Computed values

Compound & Method & Remark & Energy of substitutional S relative to the lowest-energy S configuration there [eV] & Energy of the S–vacancy complex on Rh sites above the most stable S configuration there [eV] & Relative energy of the S interstitial or interstitialcy, referenced to the most stable S state there [eV] \\
\hline
S lattice diffusion in face-centred cubic Rh & DFT (PBEsol) & the same calculation in r2SCAN missed its lab check & 0.00 & 1.40 & 1.03 \\